DFT results

Sc4HgAs4Se [R3m, No. 160] by PET-OMAD-S+D3(BJ) (machine-learned potential) (remark: without LO-TO splitting) => highest zone-center phonon frequency 297 cm⁻¹
CrB-type BNb by HSE06 (remark: without LO-TO splitting) => highest zone-center phonon frequency 608 cm⁻¹